Computed values

1. AgHS (space group Aem2): HSE06+D3 mean electron effective mass 0.51 m_e
2. HfZr2TiS8 (space group Pm), sheet, 1 layer: rVV10 mean electron effective mass 0.60 m_e